Simulation summary

At the HISS level, the Zn(Ga)–V(Ga) center in gallium(III) nitride (GaN) (total magnetic moment 0 μB for q = 0 and 1 μB for q = -1, metastable configuration at q = -1) (remark: the same atoms are lower as another defect; such values missed their lab check) shows an E(q = 0, Req of q = -1) − E(q = 0, Req of q = 0) of 1.11 eV, a Huang–Rhys factor in charge state 0, starting from the geometry of charge state -1 of 23, an effective mode energy in charge state 0, one-dimensional 0/-1 configuration coordinate of 44 meV, an E(q = -1, Req of q = 0) − E(q = -1, Req of q = -1) of 1.09 eV, a Huang–Rhys factor in charge state -1, starting from the geometry of charge state 0 of 25 and an effective mode energy in charge state -1, one-dimensional 0/-1 configuration coordinate of 41 meV.
According to HISS, the Ge(Si)–Mg(Si) center in 4H-silicon carbide (at the h site of Si and the k site of Si, spin moment 3 μB in charge state +1 and 2 μB in charge state 0) (remark: the pair isn't bound at some charges; such values missed their lab check) has an E(q = +1, Req of q = 0) − E(q = +1, Req of q = +1) of 0.39 eV, a Huang–Rhys factor in charge state +1, starting from the geometry of charge state 0 of 6.2, an effective mode energy in charge state +1, one-dimensional +1/0 configuration coordinate of 55 meV, an E(q = 0, Req of q = +1) − E(q = 0, Req of q = 0) of 0.44 eV, a Huang–Rhys factor in charge state 0, starting from the geometry of charge state +1 of 6.3 and an effective mode energy in charge state 0, one-dimensional +1/0 configuration coordinate of 62 meV.
According to HISS, the Pt(Si)–Te(Si) center in silicon (Si) (net spin moment: 0 μB for charge +2, 1 μB for charge +1) (remark: such values missed their lab check) has an E(q = +2, Req of q = +1) − E(q = +2, Req of q = +2) of 0.16 eV, a Huang–Rhys factor in charge state +2, starting from the geometry of charge state +1 of 8.6, an effective mode energy in charge state +2, one-dimensional +2/+1 configuration coordinate of 18 meV, an E(q = +1, Req of q = +2) − E(q = +1, Req of q = +1) of 0.15 eV, a Huang–Rhys factor in charge state +1, starting from the geometry of charge state +2 of 8.5 and an effective mode energy in charge state +1, one-dimensional +2/+1 configuration coordinate of 18 meV.
According to HSE06, N on O's site in HfO2 (Pca21) (on the O site with 4 Hf neighbours at a mean 2.18 Å, net spin 0 μB at charge +5 and 1 μB at charge +4, in a metastable form at charge +4) (remark: it has rearranged away from the named sites; one charge is never the lowest (negative U); an unsure charge correction; a lower structure may be missing; such values missed their lab check) has an E(q = +5, Req of q = +4) − E(q = +5, Req of q = +5) of 1.43 eV, a Huang–Rhys factor in charge state +5, starting from the geometry of charge state +4 of 69, an effective mode energy in charge state +5, one-dimensional +5/+4 configuration coordinate of 17 meV, an E(q = +4, Req of q = +5) − E(q = +4, Req of q = +4) of 1.35 eV, a Huang–Rhys factor in charge state +4, starting from the geometry of charge state +5 of 62 and an effective mode energy in charge state +4, one-dimensional +5/+4 configuration coordinate of 18 meV.
At the HSE06 level, S on O's site next to interstitial H in alpha-quartz SiO2 (P3221) (net spin 1 μB at charge 0 and 0 μB at charge -1, in a metastable form at charge -1) (remark: one charge is never the lowest (negative U); such values missed their lab check) shows an E(q = 0, Req of q = -1) − E(q = 0, Req of q = 0) of 2.31 eV and an E(q = -1, Req of q = 0) − E(q = -1, Req of q = -1) of 2.77 eV.